TiNi5 (space group Cmmm, No. 65), -1.5% isotropic strain within the (001) plane / DFT (PBEsol) / computed band gap: 0.0 eV
TaAs2 (space group C2/m) / MS-B86bl / computed band gap: 0.0 eV
Mo2As2P (space group Imm2, No. 44), ordered, space group Imm2, 10% unlike pairs / HISS / computed band gap: 0.0 eV
C2H7N3O2 (space group P-1, No. 2), -2.4% isotropic strain within the (010) plane / B3LYP / computed band gap: 5.4 eV
LiNbIrAl (space group P-42m, No. 111), +1.6% isotropic strain within the (100) plane / DFT (PBEsol) / computed band gap: 0.0 eV
MoRuCo (space group P63/mmc, No. 194), constrained to the TaRuCo lattice / r2SCAN meta-GGA / computed band gap: 0.0 eV
Cs2MoBr5I (space group I4mm, No. 107), (001) plane strained biaxially by -2.25%, remaining dimensions unchanged / DFT (PBEsol) / computed band gap: 0.0 eV
SrRuFeO6 (space group P-31c, No. 163) / B3LYP / computed band gap: 1.8 eV
Cs2LuScTe4 (space group R-3m, No. 166) / HSEsol / computed band gap: 1.6 eV
H4GeNBr3 (space group R3), on the lattice of H4GeNCl3 / HSE06+D3 (remark: doubtful: two programs disagree under rev-vdW-DF2) / computed band gap: 2.1 eV
K2LaNb5O15 (space group P4/mbm, No. 127) / HSE06 hybrid DFT / computed band gap: 3.3 eV
AsTe2 (space group R-3m) / HSE06+D3(BJ) / computed band gap: 0.0 eV
AlGa3TeSeS2 (space group P1, No. 1) / HSE12s / computed band gap: 1.8 eV
NaAlTe2 (space group I-42d, No. 122) / optPBE-vdW / computed band gap: 2.1 eV
C18H14N2S4 (space group P21/c), +1% biaxial strain in the (100) plane, other dimensions held / vdW-DF-C09 / computed band gap: 2.3 eV
Co2NiIr2Al5 (space group P1, No. 1), Cm ordering / PBEsol+DMFT / computed band gap: 0.0 eV
Mo3S5Se (space group P3m1, No. 156) / DFT-LDA / computed band gap: 0.6 eV
TiRuAl2 (space group F-43m), +2.25% biaxial strain in the (111) plane / vdW-DF-C09 / computed band gap: 0.3 eV
FeCo2Pd (space group P4/mmm) / r2SCAN meta-GGA / computed band gap: 0.0 eV
Mo3AlC2 (space group P63/mmc), on the lattice of Mo3GaC2 / HSE06 hybrid DFT / computed band gap: 0.0 eV
Al2Ga2N3As (space group P3m1, No. 156), under uniaxial strain of -2.4% in the [0001] direction / HSE06 hybrid DFT / computed band gap: 0.0 eV
Co2Pt (space group Cmcm), spins parallel / HSE06 hybrid DFT / computed band gap: 0.0 eV
BaAg4Se3 (space group Cmcm) / HSE06 hybrid DFT / computed band gap: 0.8 eV
Sn2As2Te5 (space group P3m1, No. 156), ordered, space group P3m1, 36% unlike pairs / rev-vdW-DF2 / computed band gap: 0.0 eV